DFT results

DFT-PBE gives Mg2TiMnO6 [P4/mmm] (remark: not the ground state) a volume of 11 Å³ per atom.